{"compound": "V3Mo2Ru", "space_group": "Cmmm", "system": "(010) surface, 6.4 Å film", "method": "DFT-HSE06", "electron work function [eV]": 4.76}
{"compound": "Ti3ZnC", "space_group": "R-3m, No. 166", "method": "DFT (LDA)", "density of states within about 0.4 eV of the Fermi energy [states/eV per atom]": 0.627}
{"compound": "NbMoS2Se2", "space_group": "Imm2", "system": "I substituting for S (next to 3 Nb), 25% I", "method": "DFT-r2SCAN", "density of states within about 0.4 eV of the Fermi energy [states/eV per atom]": 0.277}
{"compound": "Ba2Au4AgZn3", "space_group": "C222, No. 21", "system": "potassium at the barium position (K_Ba), 1 out of 6", "method": "DFT-r2SCAN", "unit-cell parameter a [Å]": 6.658, "length of lattice vector b [Å]": 6.729, "lattice parameter c [Å]": 10.27, "⟨dNN⟩ (dopant site, 18-fold coordination) [Å]": 3.560, "volumetric strain based on volume per atom [%]": -0.657}
{"compound": "(110) Hf8C2N3 surface", "space_group": "C2/m, No. 12", "system": "11.0 Å thick layer", "method": "TM", "remark": "doubtful: it includes the strain energy of another functional's geometry", "surface energy γ [J m-2]": 2.61}
{"compound": "(10-10) NiCuSb2 surface", "space_group": "P-3m1, No. 164", "system": "7.0 Å thick layer", "method": "DFT (LDA)", "electron work function [eV]": 4.89}
{"compound": "NaLi2Rh3S6", "space_group": "R-3, No. 148", "method": "DFT-PBEsol", "bulk elastic modulus [GPa]": 74}
{"compound": "Sr8AuP5", "space_group": "I-4, No. 82", "system": "arsenic at the phosphorus position (As_P) (site 2 of 2), 1 out of 10", "method": "DFT-PBEsol", "ΔE_sub [eV]": -0.10}
{"compound": "(11-20) Co4Pd surface", "space_group": "R-3m, No. 166", "system": "6.3 Å thick layer", "method": "MEAM (force field)", "surface energy γ [J m-2]": 2.08}
{"compound": "(11-20) LaAgSeTe surface", "space_group": "R-3m, No. 166", "system": "11.8 Å thick layer", "method": "HISS", "theoretical smallest valence-to-conduction band gap at the same k-point [eV]": 2.520}
{"compound": "Li2AgBiCl6", "space_group": "R3, No. 146", "method": "GW (G₀W₀@r2SCAN)", "theoretical largest Eg near the Fermi energy [eV]": 4.889, "theoretical highest occupied to lowest unoccupied eigenvalue gap [eV]": 4.889}
{"compound": "Mn2FeSi", "space_group": "I4/mmm", "system": "neutral Fe vacancy, 32-atom cell", "method": "DFT-r2SCAN", "remark": "doubtful: the cells may differ in a second way, such as a distortion that only some of them made, so their differences needn't come from the stated change", "total spin magnetic moment of the cell [μ_B]": 62.72}